Calculated properties

Crystal, Symmetry, Case, Functional, Calculated Eg (direct) [eV]
NaP3, #166, -, r2SCAN+D3(BJ), 0.948
Al3PAs2, #156, at 3 GPa, HLE17, 3.039
CaB2C2, #58, -, HSE06, 1.036
Cs2RbGaF6, Fm-3m, -, evGW0@r2SCAN, 10.59